Simulation summary

| compound | symmetry | system | theory | cubic forces at classical thermal displacements percent of harmonic | four phonon percent of heat carrying phonons scattering | tunnelling percent of conductivity |
|---|---|---|---|---|---|---|
| BaMgTe<sub>2</sub>O<sub>7</sub> | #40 | temp. 600 K | r²SCAN | 20 | 14 | 24 |
| BaSn(PO4)2 | P-3 | at 300 K | r²SCAN | 13 | 17 | 11 |
| trigonal Li<sub>2</sub>ZrF<sub>6</sub> | - | temp. 300 K | r²SCAN | 21 | 11 | 12 |
| Dy3NiGaS7 | P63 | at 300 K | r²SCAN | 18 | 5 | 11 |
| barium manganese zirconium oxide Ba<sub>3</sub>Mn<sub>2</sub>ZrO<sub>9</sub> | #194 | temp. 300 K | r2SCAN+U | 13 | 5 | 8 |
| gadolinium zirconium oxide Gd<sub>2</sub>ZrO<sub>5</sub> | #63 | temp. 600 K | r²SCAN | 20 | 10 | 11 |
| strontium lanthanum cobalt oxide SrLaCoO<sub>4</sub> | #63 | temp. 300 K | r2SCAN+U | 15 | 11 | 11 |
| calcium tin oxide CaSnO<sub>3</sub> | #63 | temp. 300 K | r²SCAN | 15 | 6 | 3 |
| Cs<sub>2</sub>Mo<sub>3</sub>O<sub>9</sub>(SeO<sub>3</sub>) | #173 | temp. 600 K | r²SCAN | 21 | 21 | 54 |
| yttrium niobium nitride YNbN<sub>2</sub> | #194 | temp. 300 K | r²SCAN | 10 | 9 | 0.00 |
| TmWO<sub>4</sub>Cl | #2 | temp. 600 K | r²SCAN | 20 | 23 | 27 |
| cesium manganese chloride CsMn<sub>4</sub>Cl<sub>9</sub> | #88 | temp. 300 K | r2SCAN+U+rVV10 | 24 | 11 | 33 |